ZrTaN2 in P-3m1, (10-10) surface, 5.2 Å film by GGA-PBEsol => E_vac − EF 3.97 eV
cadmium oxide (001) surface in Fm-3m, film thickness 11.9 Å by PBE+D3(BJ) => E_vac − EF 5.04 eV